compound & symmetry & method & remark & result \\
\hline
Mn3Cu3Sn2 & P4mm & PET-OMat-S (machine-learned potential) & without LO-TO splitting & highest zone-center phonon frequency 249 cm-1 \\
Ni3 Pd1 Sn4 & Pm, monoclinic & GGA-PBEsol & - & lattice constant a 5.944 Å; lattice constant b 3.810 Å; lattice constant c 5.999 Å; density 9.258 g/cm³; mean distance to the nearest neighbour 2.553 Å; β of the conventional cell 90.02 ° \\